Calculations on EuB4O7 (Pmn21) with r2SCAN (remark: the magnetic order is undecided) yield a largest site-resolved magnetic moment of 6.79 Bohr magnetons, a J_s of 0.81 T and an E(lowest non-FM order) − E(FM) of 0.0 meV per magnetic atom.

Calculations on VMn2NiO6 (P1) with r2SCAN+rVV10 yield a largest site-resolved magnetic moment of 3.74 Bohr magnetons, a J_s of 0.60 T and an E(lowest non-FM order) − E(FM) of -51.5 meV per magnetic atom.

Calculations on MnAs2S4 (Ibam) with r2SCAN+rVV10 yield a largest site-resolved magnetic moment of 4.09 Bohr magnetons, a J_s of 0.00 T and an E(lowest non-FM order) − E(FM) of -152 meV per magnetic atom.

Calculations on CrMn4S5 (Cmc21) with r2SCAN yield a largest site-resolved magnetic moment of 4.15 Bohr magnetons, a J_s of 0.06 T and an E(lowest non-FM order) − E(FM) of -146 meV per magnetic atom.